Calculated properties

MnAu3Zn in P21/m / DFT-r2SCAN / elastic constant (C44): 46.4 GPa / elastic constant (C55): 44.2 GPa / elastic constant (C66): 6.4 GPa / elastic constant (C15): 1.1 GPa / elastic constant (C25): 0.5 GPa / elastic constant (C35): 0.9 GPa
IrCo$_3$ in P6$_3$/mmc, #194 / DFT-r2SCAN / mean Bader basin volume (Co): 10.1 Å³ / mean Bader basin volume (Ir): 16.8 Å³
UKCsCl$_6$ in P$\bar{3}$1c, #163 / r2SCAN+U / mean Bader basin volume (Cs): 40.4 Å³ / mean Bader basin volume (K): 22.1 Å³ / mean Bader basin volume (U): 19.1 Å³ / mean Bader basin volume (Cl): 36.7 Å³
Nb$_3$SBrCl$_6$ in P3m1, #156 / r2SCAN+rVV10 / mean Bader charge (Nb): 1.66 e / mean Bader charge (S): -0.84 e / mean Bader charge (Br): -0.57 e / mean Bader charge (Cl): -0.60 e
CoVAs in P$\bar{6}$2m, #189 / DFT-r2SCAN / mean Bader basin volume (V): 10.3 Å³ / mean Bader basin volume (Co): 11.6 Å³ / mean Bader basin volume (As): 16.9 Å³
SnFe$_2$Sc$_6$ in Immm, #71, 119Sn Mössbauer effect / DFT-r2SCAN / mean isomer shift against CaSnO3 or SnO2: 1.72 mm/s
AgTeSe$_3$ in C2/m, #12 / r2SCAN+rVV10 / permittivity at 633 nm (ε1): 11 / permittivity at 633 nm (ε2): 5.2
Al$_2$AuPd$_8$ in C2/m, #12 / DFT-r2SCAN / calculated band gap: 0.00 eV
SnTlRbS$_3$ in Cmcm, #63 / r2SCAN+rVV10 / band centre from the valence band top (filled shells, Sn 5s): -8.29 eV / electrons per atom (filled shells, Sn 5p): 2.0 / electrons per atom (filled shells, S 3p): 4.8 / band centre from the valence band top (filled shells, S 3p): -1.87 eV
IrNiSr$_2$O$_6$ in P1, #1 / r2SCAN+U shifted to the HSE06 gap / calculated onset above band gap: 0.04 eV / onset of direct absorption at 10 per μm: 2.39 eV / direct absorption at 589 nm: 3.1 per μm / efficiency of an ideal solar cell 0.5 μm thick by direct absorption: 21.9 %
Zn$_2$RuSc$_3$ in Cmmm, #65 / DFT-r2SCAN / formation energy: -0.51 eV/atom
AlMoW$_2$ in P4$_2$/mmc, #131 / DFT-r2SCAN / electrons per atom (filled shells, W 5d): 5.0 / band centre from the Fermi level (filled shells, W 5d): -2.93 eV / electrons per atom (filled shells, Mo 4d): 5.3 / band centre from the Fermi level (filled shells, Mo 4d): -2.85 eV / electrons per atom (filled shells, Al 3p): 2.3 / band centre from the Fermi level (filled shells, Al 3p): -3.65 eV
AgRh$_4$La$_6$ in Cmcm, #63 / DFT-r2SCAN / field gradient Vzz (Ag): 1.73 ×10²¹ V/m² / field gradient's asymmetry (Ag): 0.08
AgPd$_5$Ni$_4$ in P4/mmm, #123 / DFT-r2SCAN / density: 10.7 g/cm³
SnNi$_3$Y$_4$ in Pmm2, #25 / DFT-r2SCAN / resistivity times mean free path along worst axis: 56.7 ×10⁻¹⁶ Ω m²
MgNa$_2$Cl$_4$ in Pbam, #55 / DFT-HSE06 / calculated least direct gap: 6.41 eV / calculated band gap with spin-orbit coupling: 6.39 eV
C2H8Cl2CuN4 in C2/c / r2SCAN+rVV10 / electron mass (along b): 42 m_e / electron mass (at 11° from a): 43 m_e
In$_2$IrMgBa in P4/mmm, #123 / DFT-r2SCAN / electrons per atom (filled shells, In 5p): 2.5 / band centre from the Fermi level (filled shells, In 5p): -2.55 eV
Pd$_6$CaSb in P4/mmm, #123 / DFT-r2SCAN / volume: 16.6 Å³/atom
olivine-type NiLiPO$_4$ / r2SCAN+U / mean spins with what they induce (Ni): 2 μB
H$_2$SeO$_4$ in P2$_1$2$_1$2$_1$, #19 / r2SCAN+rVV10 / elastic constant (C11): 59.9 GPa / elastic constant (C12): 7.2 GPa / elastic constant (C13): 11.4 GPa / elastic constant (C22): 46.8 GPa / elastic constant (C23): 9.8 GPa / elastic constant (C33): 28.2 GPa
MnNbTaB$_4$ in Imm2, #44 / DFT-r2SCAN / interband ε2 (3 eV): 15 / interband ε2 (5 eV): 11
TeSe in Fm$\bar{3}$m, #225 / r2SCAN+rVV10 / plasma frequency: 11.47 eV / rms Fermi velocity: 16.1 ×10⁵ m/s / resistivity times mean free path: 6.05 ×10⁻¹⁶ Ω m²
SnGaCsS$_4$ in P2$_1$/m, #11 / r2SCAN+rVV10 / band centre from the valence band top (filled shells, Sn 5s): -8.09 eV / electrons per atom (filled shells, Sn 5p): 1.9 / electrons per atom (filled shells, S 3p): 4.7 / band centre from the valence band top (filled shells, S 3p): -2.17 eV
AuNi$_3$N in Cmmm, #65 / DFT-r2SCAN / absorption of a small sphere in water (400 to 700 nm): 18 μm²/μm³ / absorption of a small sphere in water (700 to 1350 nm): 6.2 μm²/μm³
AgSbS$_2$ in Pnma, #62 / r2SCAN shifted to the HSE06 gap / refractive index at long wavelengths: 3.02 / electronic permittivity: 9.11 / refractive index at 589 nm: 3.63 / birefringence at long wavelengths: 0.326 / birefringence at 589 nm: 0.638 / onset of direct absorption at 1 per μm: 2.12 eV [lab value: AgSbS2 (miargyrite, C2/c): size of the birefringence 0.45 (at 589 nm)]
C$_6$H$_{16}$Cl$_6$HfN$_2$S$_2$ in P2$_1$/c, #14 / r2SCAN+rVV10 / field gradient Vzz (N): -3.74 ×10²¹ V/m² / field gradient's asymmetry (N): 0.07 / quadrupole coupling size (N): 1.85 MHz / highest NQR line (N): 1.42 MHz / field gradient Vzz (Hf): -2.51 ×10²¹ V/m² / field gradient's asymmetry (Hf): 0.75
Zn$_3$AuBa in I4mm, #107 / DFT-r2SCAN / states at the Fermi level: 0.50 per eV per atom
KTlGeF6 in P312 / DFT-r2SCAN / hole mass (in the ab plane): 1.9 m_e / hole mass (along c): 1.9 m_e
Li$_2$RbIBr$_2$ in P2$_1$/m, #11 / r2SCAN+rVV10 / calculated least direct gap: 4.85 eV / calculated band gap with spin-orbit coupling: 4.67 eV
ZnAgPd$_6$ in C2/m, #12 / DFT-r2SCAN / shear modulus: 46.9 GPa / Young's modulus: 129 GPa / Poisson ratio: 0.37 / density: 11.2 g/cm³ / hydrostatic bulk modulus: 165 GPa / universal anisotropy index: 1.3
Na$_4$OBr$_2$ in I4/mmm, #139 / DFT-r2SCAN / bulk modulus: 28 GPa